DFT results

isolated S⁰–La⁰ atom pair, lowest electronic state found, relative to the separate atoms by scalar-relativistic MP2 (remark: not checked against measurements) => interaction energy (0.4 Å apart) 2898.4 eV, interaction energy (0.45 Å apart) 2105.3 eV, interaction energy (0.5 Å apart) 1575.3 eV, interaction energy (0.6 Å apart) 912.3 eV, interaction energy (0.7 Å apart) 548.7 eV, interaction energy (0.8 Å apart) 354.0 eV
wurtzite-type GaN with magnesium substituted on 25% and hafnium on 25% of the cation sites, stress-free, one quasi-random Ga24Mg12Hf12N48 cell by r2SCAN+rVV10 => effective coordination number of Ga 3.9, mean bond length of Ga 1.959 Å, effective coordination number of Mg 3.9, mean bond length of Mg 2.074 Å, effective coordination number of Hf 3.9, mean bond length of Hf 2.047 Å